DFT results

compound & symmetry & system & method & remark & result \\
\hline
rhombohedral B$_{9}$MgN & R-3m & point defect Cu$_{Mg}$ & r2SCAN, against HSE06's band edges & - & defect's acceptor level, above the valence-band top 0.63 eV; defect's deepest level, from the nearer band edge 0.63 eV; peak of the defect's emission 1.43 eV; defect's classical barrier to capture 1.68 eV \\
trigonal CdMg$_{4}$Se$_{5}$ & P3m1 & point defect Ag$_{Mg}$ & r2SCAN+rVV10, against HSE06's band edges & - & defect's acceptor level, above the valence-band top 0.80 eV; defect's deepest level, from the nearer band edge 0.80 eV \\
BaTa6O16 & Amm2 & Mn on Ta's site & r2SCAN, against HSE06's band edges & - & defect's acceptor level, above the valence-band top 0.66 eV; defect's deepest level, from the nearer band edge 1.41 eV \\
CuAu-ordered GaInP$_{2}$ & P-4m2 & point defect Ca$_{In}$ & r2SCAN, against HSE06's band edges & - & defect's acceptor level, above the valence-band top 0.17 eV; defect's deepest level, from the nearer band edge 0.17 eV \\
monoclinic AsBePSi & Cc & point defect Na$_{Be}$ & r2SCAN, against HSE06's band edges & - & defect's acceptor level, above the valence-band top 0.13 eV; defect's deepest level, from the nearer band edge 0.13 eV \\
monoclinic Ir$_{3}$Si$_{5}$ & P2$_{1}$/c & point defect Fe$_{Ir}$ & a hydrogen-like model (on r2SCAN's band mass) & a hydrogen-like estimate & defect's acceptor level, above the valence-band top 0.01 eV \\
cubic AlAs$_{8}$In$_{7}$ & F-43m & point defect Cd$_{Al}$ & a hydrogen-like model (on r2SCAN+rVV10's band mass) & a hydrogen-like estimate & defect's acceptor level, above the valence-band top 0.04 eV; defect's deepest level, from the nearer band edge 0.04 eV \\
monoclinic O$_{5}$Pb$_{3}$Ti & P2$_{1}$ & point defect K$_{Pb}$ & r2SCAN, against HSE06's band edges & - & defect's acceptor level, above the valence-band top 0.64 eV; defect's deepest level, from the nearer band edge 0.64 eV \\
scheelite-type YVO4 & I41/a & Cu on Y's site & r2SCAN, against HSE06's band edges & - & defect's acceptor level, above the valence-band top 1.16 eV; defect's deepest level, from the nearer band edge 1.49 eV \\
orthorhombic GeMg$_{2}$N$_{4}$Si & Pmn2$_{1}$ & point defect Cu$_{Si}$ & r2SCAN, against HSE06's band edges & - & defect's acceptor level, above the valence-band top 1.65 eV; defect's deepest level, from the nearer band edge 1.65 eV \\
tetragonal As$_{4}$Cd$_{2}$SiSn & I-4 & point defect Cr$_{Sn}$ & r2SCAN+rVV10, against HSE06's band edges & - & defect's acceptor level, above the valence-band top 0.71 eV; defect's deepest level, from the nearer band edge 0.21 eV \\
orthorhombic Mg$_{4}$STe$_{3}$ & Pmm2 & point defect As$_{Te}$ & r2SCAN+rVV10, against HSE06's band edges & - & defect's acceptor level, above the valence-band top 1.07 eV; defect's deepest level, from the nearer band edge 1.07 eV \\
tetragonal AgAlMg$_{2}$Te$_{4}$ & I-42m & point defect Sb$_{Te}$ & r2SCAN+rVV10, against HSE06's band edges & - & defect's acceptor level, above the valence-band top 1.19 eV; defect's deepest level, from the nearer band edge 1.19 eV \\
Tm2S3 & P21/m & substitutional lead impurity at the thulium site & r2SCAN, against HSE06's band edges & 4f levels left out & defect's acceptor level, above the valence-band top 0.75 eV; defect's deepest level, from the nearer band edge 0.75 eV \\
CuAu-ordered InAlAs2 & P-4m2 & Be on In's site & a hydrogen-like model (on r2SCAN+rVV10's band mass) & a hydrogen-like estimate & defect's acceptor level, above the valence-band top 0.04 eV; defect's deepest level, from the nearer band edge 0.04 eV \\
HgZn3Te4 & Pmn21 & Cu on Hg's site & r2SCAN+rVV10, against HSE06's band edges & - & defect's acceptor level, above the valence-band top 0.31 eV; defect's deepest level, from the nearer band edge 0.31 eV \\
rhombohedral La$_{3}$O$_{6}$Sn & R-3 & point defect Na$_{La}$ & r2SCAN, against HSE06's band edges & - & defect's acceptor level, above the valence-band top 1.66 eV; defect's deepest level, from the nearer band edge 1.65 eV \\
InP & - & point defect Ca$_{In}$ & r2SCAN+rVV10, against HSE06's band edges & - & defect's acceptor level, above the valence-band top 0.09 eV; defect's deepest level, from the nearer band edge 0.09 eV \\
trigonal MoSSe & P-3m1 & point defect Sn$_{Se}$ & r2SCAN+rVV10, against HSE06's band edges & - & defect's acceptor level, above the valence-band top 0.42 eV; defect's deepest level, from the nearer band edge 0.48 eV; peak of the defect's emission 0.71 eV; defect's classical barrier to capture 1.11 eV \\
orthorhombic Ge$_{4}$Se$_{3}$Te & Pmn2$_{1}$ & point defect Na$_{Ge}$ & a hydrogen-like model (on r2SCAN+rVV10's band mass) & a hydrogen-like estimate & defect's acceptor level, above the valence-band top 0.00 eV; defect's deepest level, from the nearer band edge 0.00 eV \\
cubic As$_{3}$Ga$_{4}$P & P-43m & point defect Si$_{As}$ & a hydrogen-like model (on r2SCAN's band mass) & a hydrogen-like estimate & defect's acceptor level, above the valence-band top 0.04 eV; defect's deepest level, from the nearer band edge 0.04 eV \\
GaN & - & point defect Hg$_{Ga}$ & r2SCAN, against HSE06's band edges & - & defect's acceptor level, above the valence-band top 0.93 eV; defect's deepest level, from the nearer band edge 0.93 eV \\
rhombohedral AlAsCdSe & R3m & point defect As$_{Se}$ & r2SCAN+rVV10, against HSE06's band edges & - & defect's acceptor level, above the valence-band top 0.68 eV; defect's deepest level, from the nearer band edge 0.68 eV \\
cubic AlGa$_{3}$P$_{4}$ & P-43m & point defect Mg$_{Al}$ & a hydrogen-like model (on r2SCAN's band mass) & a hydrogen-like estimate & defect's acceptor level, above the valence-band top 0.08 eV; defect's deepest level, from the nearer band edge 0.08 eV \\
Sc3IrO6 & R-3 & interstitial Be & r2SCAN, against HSE06's band edges & - & defect's acceptor level, above the valence-band top 1.43 eV; defect's deepest level, from the nearer band edge 1.68 eV \\
tetragonal As$_{2}$CuGa$_{3}$Te$_{2}$ & P-4m2 & point defect O$_{i}$ & r2SCAN+rVV10, against HSE06's band edges & - & defect's acceptor level, above the valence-band top 0.47 eV; defect's deepest level, from the nearer band edge 0.46 eV \\
velikite (Cu$_{2}$HgS$_{4}$Sn) & - & point defect F$_{i}$ & a hydrogen-like model (on r2SCAN's band mass) & a hydrogen-like estimate & defect's acceptor level, above the valence-band top 0.03 eV; defect's deepest level, from the nearer band edge 0.03 eV \\
monoclinic Cu$_{2}$Se$_{2}$SiTe$_{2}$Zn & C2 & point defect Co$_{Zn}$ & r2SCAN, against HSE06's band edges & - & defect's acceptor level, above the valence-band top 1.06 eV; defect's deepest level, from the nearer band edge 0.29 eV \\
tetragonal BaBiFMg & P4/nmm & point defect Ge$_{Bi}$ & r2SCAN+rVV10, against HSE06's band edges & - & defect's acceptor level, above the valence-band top 0.22 eV; defect's deepest level, from the nearer band edge 0.22 eV \\
monoclinic Ag$_{2}$Ga$_{2}$SSe$_{3}$ & C2 & point defect Ni$_{Ga}$ & r2SCAN, against HSE06's band edges & - & defect's acceptor level, above the valence-band top 0.84 eV; defect's deepest level, from the nearer band edge 0.81 eV; peak of the defect's emission 0.65 eV; defect's classical barrier to capture 0.58 eV \\
hexagonal beta-CCuNS & - & point defect P$_{S}$ & r2SCAN, against HSE06's band edges & - & defect's acceptor level, above the valence-band top 1.17 eV; defect's deepest level, from the nearer band edge 1.17 eV \\
MgZn4Te5 & P3m1 & As on Te's site & r2SCAN+rVV10, against HSE06's band edges & - & defect's acceptor level, above the valence-band top 0.60 eV; defect's deepest level, from the nearer band edge 0.60 eV \\